First-principles data

At the DFT (LDA) level, Ba8CaSe3Te6 in P31m, No. 157 shows an electron effective mass of 0.36 m_0.